Calculated properties

1. [Mn(C2H2N3)(H2O)5]+ in aqueous media, octahedral, sextet, ligand bound by 1 ring N; ligand, in any protonation state: 1,2,4-triazole: B3LYP-D4/C-PCM with no outer waters highest harmonic wavenumber 3832 cm-1
2. [Co(H2NSO3)(H2O)5]+ in aqueous media, octahedral, quartet, ligand bound by 1 amide N; ligand, in any protonation state: sulfamate: B3LYP-D4/C-PCM with no outer waters highest harmonic wavenumber 3825 cm-1
3. [Zn(C4H4NO2)(H2O)5]+ in aqueous media, octahedral, singlet, ligand bound by 1 amide N; ligand, in any protonation state: succinimidate: B3LYP-D4/C-PCM with no outer waters highest harmonic wavenumber 3830 cm-1
4. [Co(H3SiO4)(H2O)5]+ in aqueous media, octahedral, quartet, ligand bound by 1 O, protonated at O ×3; ligand, in any protonation state: silicate: B3LYP-D4/C-PCM with no outer waters highest harmonic wavenumber 3830 cm-1
5. [Mn(C3H4N2)(OH)(H2O)4]+ in aqueous media, distorted octahedral, sextet, ligand bound by 1 ring N, protonated at ring N; ligand, in any protonation state: imidazole: B3LYP-D4/C-PCM with no outer waters highest harmonic wavenumber 3833 cm-1
6. [Ru(C7H4O3)(H2O)4]+ in aqueous media, octahedral, doublet, ligand bound by 1 carboxyl O and 1 phenolic O; ligand, in any protonation state: salicylate: B3LYP-D4/C-PCM with no outer waters highest harmonic wavenumber 3800 cm-1
7. [In(C2H3N3)(H2O)5]³⁺ dissolved in water, octahedral, singlet, ligand bound by 1 ring N, protonated at ring N; ligand, in any protonation state: 1,2,3-triazole: B3LYP-D4/C-PCM with no outer waters highest harmonic wavenumber 3791 cm-1
8. [FeF2(OH)(H2O)]- (solvent: water), distorted tetrahedral, quintet: B3LYP-D4/C-PCM with no outer waters highest harmonic wavenumber 3832 cm-1
9. [Zn(C3H2O4)2(H2O)]²⁻ anion in water, trigonal bipyramidal, singlet, ligand bound by 4 carboxyl O; ligand, in any protonation state: malonate: B3LYP-D4/C-PCM with no outer waters highest harmonic wavenumber 3830 cm-1
10. aqueous [Co(OH)2(H2O)4]⁺, octahedral, singlet: B3LYP-D4/C-PCM with no outer waters highest harmonic wavenumber 3793 cm-1
11. aqueous [FeCl4]²⁻, tetrahedral, quintet: B3LYP-D4/C-PCM with no outer waters highest harmonic wavenumber 281 cm-1
12. [Ge(H3SiO4)(OH)4]- (solvent: water), trigonal bipyramidal, singlet, ligand bound by 1 O, protonated at O ×3; ligand, in any protonation state: silicate: B3LYP-D4/C-PCM with no outer waters highest harmonic wavenumber 3818 cm-1